Calculated properties

compound & case & functional & distance from the B atom to its nearest neighbour, S (charge +3) [Å] & distance from the B atom to its nearest neighbour, S (charge +1) [Å] \\
\hline
zinc blende cadmium(II) sulfide & B interstitial defect ($\mathrm{B_{i}}$) & HSE & 1.83 & 1.66 \\